We ran r²SCAN on Mg3 Sc3 Zn2 in R3m and found that its mean Sc Bader volume is 14.7 Å³, its mean Mg Bader volume is 14.6 Å³ and its mean Zn Bader volume is 36.8 Å³.

When ScCrMnC2 in C2/m is calculated with r²SCAN, the per-atom electron population of the occupied C(2p) states is 3.4 and the mean energy of the filled carbon 2p states measured from the Fermi level is -4.20 eV.

We ran r²SCAN on Ba1 Os2 P2 in I4/mmm and found that its Ba 5d contribution to N(EF) in states per eV per Ba atom is 0.15, its Os 5d contribution to N(EF) in states per eV per Os atom is 0.50 and its P 3p contribution to N(EF) in states per eV per P atom is 0.17.

When C9H12N2O5 in P21 is calculated with r²SCAN+rVV10, the per-atom electron population of the occupied C(2p) states is 2.7, the occupied C 2p band centre relative to the VBM is -4.41 eV, the per-atom electron population of the occupied H(1s) states is 0.6, the occupied H 1s band centre relative to the VBM is -5.67 eV, the per-atom electron population of the occupied O(2p) states is 4.7 and the occupied O 2p band centre relative to the VBM is -2.92 eV.

We ran r²SCAN+U on Na4MgNi4O10 in P1 and found that its ⟨q_Bader⟩(Na) is 0.87 e, its ⟨q_Bader⟩(Mg) is 1.74 e, its ⟨q_Bader⟩(Ni) is 1.47 e and its ⟨q_Bader⟩(O) is -1.11 e.

When Sc1 Y1 Zn2 in P4/mmm is calculated with r²SCAN, the zinc electric field gradient (Vzz) is -0.98 ×10²¹ V/m², the Zn quadrupolar asymmetry parameter ηQ is 0.00, the Zn quadrupolar coupling magnitude is 2.89 MHz and the Zn NQR frequency ν_NQR (highest line) is 0.866 MHz.

When Ag2 Al1 La4 Zn1 in R-3m is calculated with r²SCAN, the plasma frequency ωp is 3.15 eV, the √⟨v_F²⟩ is 3.39 ×10⁵ m/s, the resistivity–mean free path product (ρλ) is 19.2 ×10⁻¹⁶ Ω m², the min. plasma freq. is 3.13 eV, the largest intraband plasma frequency is 3.15 eV and the best-axis ρλ is 19.0 ×10⁻¹⁶ Ω m².

When Al1 B1 Ir2 Y1 in Cmcm is calculated with r²SCAN, the reflectance (λ = 450 nm) is 45 %, the reflectance (λ = 550 nm) is 46 %, the reflectance (λ = 633 nm) is 47 % and the reflectance (λ = 650 nm) is 47 %.

When Y2Pt4Ga3 in Cmce is calculated with r²SCAN, the mean atomic volume is 18 Å³/atom.

When F6 K1 Rh1 Zn1 in Imma is calculated with r²SCAN, the mean atomic volume is 15 Å³/atom.

When Al2 O1 Ti6 in P-3m1 is calculated with r²SCAN, the real part of the dielectric constant at a wavelength of 633 nm is 0.90 and the imaginary part of the dielectric function at 633 nm is 23.

When C22H36CoN6O12 in P-1 is calculated with r²SCAN+rVV10, the cobalt electric field gradient (Vzz) is -15.3 ×10²¹ V/m², the Co quadrupolar asymmetry parameter ηQ is 0.30, the Co quadrupolar coupling magnitude is 155 MHz and the Co NQR frequency ν_NQR (highest line) is 32.9 MHz.

When Te3 Tm1 in Cmcm is calculated with r²SCAN+rVV10, the reflectance (λ = 450 nm) is 26 %, the reflectance (λ = 550 nm) is 51 %, the reflectance (λ = 633 nm) is 65 % and the reflectance (λ = 650 nm) is 66 %.

We ran r²SCAN+U+rVV10 on Rb2NiSnBr6 in Fm-3m and found that its mean atomic volume is 32 Å³/atom.

We ran r²SCAN on B2 Ru5 W2 Zn1 in P4/mbm and found that its plasma frequency ωp is 3.80 eV, its √⟨v_F²⟩ is 4.54 ×10⁵ m/s, its resistivity–mean free path product (ρλ) is 16.3 ×10⁻¹⁶ Ω m², its min. plasma freq. is 1.74 eV, its largest intraband plasma frequency is 6.10 eV and its best-axis ρλ is 6.80 ×10⁻¹⁶ Ω m².

When O2 Si1 in Cm is calculated with r²SCAN shifted to the HSE06 gap, the photon energy hν at the 1 per micron onset of direct absorption is 9.11 eV, the calculated onset energy in excess of the band gap Eg is 1.70 eV, the photon energy hν at the 10 per micron onset of direct absorption is 9.43 eV, the absorption coefficient at 589 nm from direct transitions is 0.00 per μm and the photovoltaic efficiency limit of a 0.5 μm film from direct optical transitions is 0.0 %.

We ran r²SCAN+rVV10 on H6 K1 Ni1 Rb1 in P3m1 and found that its rubidium electric field gradient (Vzz) is 2.75 ×10²¹ V/m², its Rb quadrupolar asymmetry parameter ηQ is 0.00, its Rb quadrupolar coupling magnitude is 8.87 MHz, its Rb NQR frequency ν_NQR (highest line) is 4.44 MHz, its potassium electric field gradient (Vzz) is 2.69 ×10²¹ V/m² and its K quadrupolar asymmetry parameter ηQ is 0.00.

We ran r²SCAN on Cr1 Mn1 N4 Sr2 in Pmmn and found that its formation energy relative to the convex hull is 73 meV atom⁻¹, its cohesive energy per atom is 4.58 eV atom⁻¹ and its density is 4.78 g/cm^3.

We ran HSE on As1 Br1 Hg3 O4 in P213 and found that its calculated electronic band gap is 3.0 eV.

When Cd2 F8 Pd1 in C2/m is calculated with r²SCAN + SOC, the magnitude of the valence-band spin splitting is 0.00 meV, the valence-band linear Rashba/Dresselhaus spin-splitting coefficient is 0.00 eV Å, the spin splitting of the conduction band is 0.00 meV and the SOC-induced spin-splitting parameter α (conduction band) is 0.00 eV Å.

When C5H4CuN3O in Pnma is calculated with r²SCAN+rVV10, the electron effective mass is 5.70 m₀.

We ran r²SCAN on Al2 Mo1 Ti1 in P4/mmm and found that its Ti 3d contribution to N(EF) in states per eV per Ti atom is 0.67, its Mo 4d contribution to N(EF) in states per eV per Mo atom is 0.95 and its Al 3p contribution to N(EF) in states per eV per Al atom is 0.17.

We ran r²SCAN on NbCoCuAl in F-43m and found that its interband contribution to ε2 at 0.5 eV is 46, its interband contribution to ε2 at 0.75 eV is 29, its interband contribution to ε2 at 1 eV is 52, its interband contribution to ε2 at 1.25 eV is 49, its interband contribution to ε2 at 1.5 eV is 36 and its interband contribution to ε2 at 2 eV is 24.

When F8 Li2 Np1 in I4/mmm is calculated with r²SCAN, the ΔHf is -3.1 eV atom⁻¹.